DFT results

Formula & Case & Theory & Remark & a$_{iso}$(²⁷Al) [MHz] & ²⁷Al anisotropic hyperfine constant b (A∥ = a + 2b) [MHz] \\
\hline
AlN & complex formed by a scandium-for-aluminum substitution and a titanium-for-aluminum substitution (ScAl–TiAl), charge -1, spin 1, about Cs symmetry, nucleus: Al with 4 N at 1.84 to 1.90 Å, 3.18 Å from the atom with the most spin, mean of 2 alike & DD-PBE0 on HSE06 geometries & the isotropic part lacks core polarization & 10.2 & 0.77 \\
α-Al$_{2}$O$_{3}$ & complex formed by a carbon-for-oxygen substitution and a lanthanum-for-aluminum substitution (CO–LaAl), charge +1, spin 1/2, about C1 symmetry, nucleus: Al with 5 O at 1.83 to 1.98 Å and 1 C at 2.26 Å, 2.26 Å from the atom with the most spin & r2SCAN on HSE06 geometries & this charge is never the stable one; the isotropic part lacks core polarization & 68.0 & 7.89 \\